Formula  Case  Theory  Remark  Result
a-Al2O3-coated a-InGaZnO4  Al atom (bonded to 4 O at 1.70 to 1.79 Å; 2.1 Å from the defect's centre; 0.2 Å into the amorphous InGaZnO4 from the interface) at an O vacancy (charge +2; 0.2 Å into the amorphous InGaZnO4 from the interface) in a stack  r²SCAN ΔSCF on HSE06 geometries  atoms' shifts narrowly missed their lab check; one small model of the interface; includes a wider rearrangement of the stack; the frozen core made Al's shifts 12% off in test molecules; the band offset between the layers probably has the wrong sign  Al 2p chemical shift from the average binding energy in the bulk-like region of the amorphous Al2O3 in the absence of the defect -0.54 eV
Al2O3/Al0.25Ga0.75N(0001) interface  Al atom (bonded to 5 O at 1.78 to 1.96 Å; bonded to the added O; 1.7 Å into the amorphous Al2O3 from the interface at the Ga face (0001) of Al0.25Ga0.75N) at a Ga dangling bond (backed by three N) with added OH (charge 0; 0.3 Å into the amorphous Al2O3 from the interface at the Ga face (0001) of Al0.25Ga0.75N) in a stack  r²SCAN ΔSCF on HSE06 geometries  atoms' shifts narrowly missed their lab check; one small model of the interface; the glass has partly ordered; the frozen core made Al's shifts 12% off in test molecules  Al 2p chemical shift relative to the same atom in the absence of the defect -0.06 eV